Task: estimate the DFT (PBEsol) result for Cu3Ga [Fm-3m] (on the lattice of Co3Ga).
Answer: electronic density of states near the Fermi level (within about 0.2 eV) 0.252 states/eV per atom, mean Fermi velocity ⟨v$_F$⟩ 12.08 10⁵ m/s, Voigt–Reuss–Hill shear modulus 45.29 GPa, isotropic Young's modulus in the Voigt–Reuss–Hill (VRH) scheme 127.6 GPa, elastic stiffness c11 234.7 GPa and elastic stiffness c12 231.5 GPa

Task: estimate the PBEsol+DMFT result for ZrNbSe$_4$ [P2/m].
Answer: maximum dynamically screened moment of a d shell in the paramagnetic state 0.228 μ_B, largest instantaneous d-shell magnetic moment 1.707 μ_B and ratio of the quasiparticle effective mass to the band mass 1.120

Q: What does hybrid DFT (HSE06) give for NiAs-type BaO (on the lattice of RaO)?
A: The photon energy at which the absorption coefficient reaches 10 μm⁻¹ is 4.784 eV, the reflectance at 589 nm is 11.15 %, the optical constant n at 589 nm is 2.003, the k at 589 nm is 0.000, the optical constant n at 193 nm is 2.119 and the k at 193 nm is 0.596.
As measured, unstrained BaO (Fm-3m) has a refractive index of 1.98 (at 589.3 nm, 293 K).

Q: What does DFT (r2SCAN) give for Ti$_2$Ag$_5$ [R$\bar{3}$m] (at 6 GPa)?
A: The lattice parameter a is 2.873 angstrom, the lattice parameter c is 48.41 angstrom, the D$_{calc}$ is 9.142 g/cm^3, the average nearest-neighbor distance is 2.818 angstrom, the minimum distance from Ti to its nearest neighbors is 2.728 angstrom and the d$_{max}$ from Ti to its first coordination shell is 2.873 angstrom.